With transition-state theory with Eckart tunneling on PBE0-D3(BJ)//ωB97X-D3(BJ), we obtain for the oxo-transfer reaction CuI + N2O → CuOI + N2 in the gas phase (remark: the same calculation in ωB97M-V missed its lab check on rates; spin-contaminated; a lower saddle may exist; needs a change of spin, so may be far slower; a far lower saddle may exist) a log10 of the HPL rate coefficient (cm³ molecule⁻¹ s⁻¹) on the singlet PES at 100 °C of -28.8, a log10 of the HPL rate coefficient (cm³ molecule⁻¹ s⁻¹) on the singlet PES at 200 °C of -25.3, a log10 of the HPL rate coefficient (cm³ molecule⁻¹ s⁻¹) on the singlet PES at 300 °C of -22.9 and a log10 of the HPL rate coefficient (cm³ molecule⁻¹ s⁻¹) on the singlet PES at 400 °C of -21.3. With r²SCAN+rVV10//rev-vdW-DF2, we obtain for Cu(P(CH3)3) adsorbed on Al-terminated θ-CuAl2(001) precovered with 10.9 Al per nm² (1.83 nm² cell) (remark: the same calculation in rev-vdW-DF2 missed its lab check on clean surfaces; the clean surface's cell may differ in width) a change in adsorption energy relative to the clean surface (positive = weaker binding) of -0.68 eV. Calculations on a complex of a hafnium-for-aluminum substitution and a nitrogen-for-oxygen substitution (HfAl–NO) in rhombohedral perovskite LaAlO3 (lowest-energy configuration for each charge state) with DD-r²SCAN (remark: rough, as the host's stress is far from linear; not checked against measurements) yield a lowest eigenvalue of the elastic dipole tensor in charge state 0 (positive for lattice expansion) of 20.8 eV, an intermediate eigenvalue of the elastic dipole tensor in charge state 0 (positive for lattice expansion) of 21.6 eV and a highest principal component of the elastic dipole tensor, P_max (charge state 0, positive for expansion of the host) of 29.3 eV. Calculations on Al(N(CH3)3)* → Al* + N(CH3)3* on Al-terminated Ni2Al3(10-11) with rev-vdW-DF2 (remark: this method puts whole depositions too far uphill) yield an energy of reaction with all species adsorbed separately of -0.09 eV. With ωB97M-V/SMD//B3LYP-D4, we obtain for the second intermediate in Si–O bond cleavage of Si(OH)2F-OSiH3 (SiO2 cluster model) by H3PO4 in water (1 further explicit water, etchant at 1 mol/L, associative path; at this point: adduct) a WBI of the Si–O bond to the leaving group of 0.33, a central Si atomic charge (IAO) of 1.95 e and an IAO charge q(O) of the leaving atom of -0.85 e. With RPBE//r²SCAN+rVV10, we obtain for the removal of one surface atom as WF6(g) on initially bare W(100), after adsorbing 30.0 F per nm² (0.80 nm² cell) (remark: not checked against measurements; a rebuilt layer, which a real surface needn't reach; an upper bound; r2SCAN+rVV10's magnetism here may be an artefact) an E_rem, lowest value among the sites found, any ligands sourced from the surface of -0.57 eV. Calculations on the second transition state in the aqueous cleavage of the Si-N bond of SiF3-N(SiH3)2 (a cluster model of silicon nitride) by acid hydrolysis with H3O⁺ (4 further explicit waters, etchant at 1 mol/L, associative path; at this point: 2 H transfers) with ωB97M-V/SMD//B3LYP-D4 yield a WBI of the Si–N bond to the leaving group of 0.62, a central Si atomic charge (IAO) of 1.99 e and an IAO charge q(N) of the leaving atom of -1.23 e. With TASK on r²SCAN geometries, we obtain for InGaZnO4 (R3m) with Si on 4% of the Ga sites (4.9×10²⁰ cm⁻³) (crystal with Ga and Zn in separate layers, periodic array of neutral dopants, at the undoped r2SCAN lattice, no spin-orbit coupling) (remark: not checked against measurements) a doped-to-undoped band velocity ratio at the Fermi surface, corrected for supercell band folding of 1, an unfolded spectral weight at the Fermi wave vector kF of 99 %, a Si character of the band at the Fermi surface of 0.4 % and a pre-doping band weight on the replaced atom at EF of 0.8 %. With HISS, we obtain for a complex of a substitutional germanium atom and a substitutional sulfur atom (GeSi–SSi) in Si-I (spin-polarized, total moment 1 μB at charge state +1 and 0 μB at charge state 0) (remark: such values missed their lab check) an E_rel (q = +1, from the q = 0 geometry) of 0.03 eV, a Huang-Rhys parameter for charge state +1, from the relaxed geometry of charge state 0 of 0.85, an effective vibrational energy ħΩ of the charge +1 state along the +1/0 configuration coordinate of 30 meV, an E_rel (q = 0, from the q = +1 geometry) of 0.02 eV, a Huang-Rhys parameter for charge state 0, from the relaxed geometry of charge state +1 of 0.79 and an effective vibrational energy ħΩ of the charge 0 state along the +1/0 configuration coordinate of 29 meV. Calculations on the reaction La-O-H* + Zr(NMe2)4 → La-O-Zr(NMe2)3* + HNMe2 (next cycle's ligand exchange; following O-H* + LaCp3 → O-La(C5H5)2* + CpH and then O-La(C5H5)2* + H2O → O-La(C5H5)(OH)* + CpH and then O-La(C5H5)(OH)* + H2O → O-La(OH)2* + CpH; the grafted La is bonded to two O and two OH of the surface) on α-cristobalite SiO2(101) at a hydroxyl coverage of 4.9 nm⁻² (one OH per silanol Si) (1.63 nm² supercell) with RPBE//r²SCAN+rVV10 (remark: r2SCAN+rVV10 missed its lab check on barriers; a barrierless path may exist; a lower path may exist; other bonds change too; the starting surface has a lower form) yield a reaction barrier with respect to the adsorbed initial state of 0.55 eV. Calculations on a top Ti atom (originally bonded to 5 O) carrying 2 dmae (the surface has 2 H on its O atoms; dmae = 2-dimethylaminoethoxide) on pristine rutile TiO2(110) (1.15 nm² surface cell) with r²SCAN+rVV10 (remark: a state may be metastable; crowded by its periodic images; sensitive to the slab's thickness) yield a net Bader charge on the Ti atom of 2.34 e, a combined Bader charge of the ligands of -1.01 e, an outward shift of the Ti atom of 1.12 Å, a shortest Ti–surface bond length of 1.96 Å and a Nb(Ti–surface), remaining of 4. Calculations on the reaction CH3O* → HCHO* + H* on Al/Ru-terminated RuAl(110) with optB88-vdW//rev-vdW-DF2 (remark: the same calculation in rev-vdW-DF2 missed its lab check) yield an activation barrier relative to the adsorbed reactant of 0.75 eV. Calculations on the aqueous conversion of [Hf(C7H5O2)(OH)3(H2O)2] (distorted pentagonal bipyramidal, singlet, ligand bound by 2 carboxyl O) to [Hf(C7H5O2)(OH)3(H2O)3] (capped octahedral, singlet, ligand bound by 1 carboxyl O) (balanced by liquid water; ligand, in any protonation state: benzoate) with ωB97M-V/SMD//B3LYP-D4 with no outer waters (remark: not checked against measurements) yield a ΔG° at 25 °C of 18.2 kJ/mol. With ωB97M-V/C-PCM//B3LYP-D4, we obtain for the aqueous reaction SiHF2(SiH3) + NH2OH → SiHF2(ONH2) + SiH4 (undissociated molecules at 1 mol/L in pure water, no explicit solvent) (remark: checked against only a few measurements) a reaction free energy at 25 °C of -118.8 kJ/mol. Calculations on the reaction H(g) + Cl* → HCl(g) (abstraction by a radical) at a surface Si atom on otherwise H-saturated 4H-SiC(0001) (H on an adjacent Si, 0.98 nm² surface cell) with r²SCAN+rVV10 yield a QTAIM (Bader) charge of the reacting Si atom at the transition state of 2.54 e, a QTAIM (Bader) charge of the reacting Cl atom at the transition state of -0.51 e and a QTAIM (Bader) charge of the reacting H atom at the transition state of 0.10 e. With PBE0-D3(BJ)/SMD//B3LYP-D4 with no outer waters, we obtain for the aqueous conversion of [Cu(C3H4N2)3(H2O)2]²⁺ (square pyramidal, doublet, ligand bound by 3 ring N, protonated at ring N ×3) to [Cu(C3H4N2)3(H2O)]²⁺ (square planar, doublet, ligand bound by 3 ring N, protonated at ring N ×3) (balanced by liquid water; ligand, in any protonation state: imidazole) (remark: not checked against measurements) a ΔG° at 25 °C of 8.7 kJ/mol.